Formula	Space group	System	Functional	Remark	Result
Ti4Tc4Si7(312) surface	I4/mmm	-	r2SCAN	-	surface energy 2.0 J m⁻²
LiNb6O12	C2/c	-	r2SCANh	-	calculated density 5.88 g/cm^3; energy relative to competing phases 72 meV/atom
PbCdI4(110) surface	P2_1/c	-	r2SCAN+rVV10	-	surface energy 0.2 J m⁻²
Mg6TiO8	Fm-3m	(210) surface	r2SCAN	-	surface energy 1.7 J m⁻²
ordered Hg0.5Zn0.5Se0.75S0.25	Pc	-	DD-r2SCANH with spin-orbit coupling	-	minimum direct energy gap less the fundamental gap with the dielectric-dependent hybrid DD-r²SCANH 0.00 eV
Li2CuAs	F-43m	-	r2SCAN+rVV10	-	heat of formation -0.5 eV atom⁻¹
Mo4Cr4Mn4Si23(401) surface	C2	no spin	r2SCAN	-	work function φ 4.5 eV
Mn3Bi	Pmmn	-	r2SCAN	-	max. atomic moment 4.04 μ_B; saturation magnetization 0.00 T; magnitude of the spin polarization at the Fermi level 0.00 %; E(lowest non-FM order) − E(FM) -153 meV per magnetic atom
ZrAl2Si(101) surface	Pmma	-	r2SCAN	-	work function φ 4.4 eV
Ti3W2NiCu3	I4mm	-	r2SCAN	the magnetic order is undecided	magnetic moment 0.1 μ_B/atom
Tb2MoSi2	C2/m	-	r2SCAN	4f moments left out	magnetic moment 0.0 μ_B/atom
ordered NbGaGe0.5Si0.5(212) surface	Pm	-	r2SCAN	-	surface energy 1.7 J m⁻²